crystal; case; method; remark; quadrupole coupling C_Q of ⁷¹Ga [MHz]; field-gradient asymmetry η
non-crystalline InGaZnO4; "Ga atom (bonded to 4 O; 3.10 Å from the defect) at an O vacancy (charge +2; the missing O was bonded to 1 In, 1 Ga and 1 Zn; nearest metals In at 1.7 Å, Zn at 2.1 Å, Zn at 3.0 Å, Ga at 3.1 Å and Ga at 3.4 Å)"; r²SCAN; "such values missed their lab check; a learned potential made the glass; includes a lasting rearrangement of the glass"; 28.6; 0.26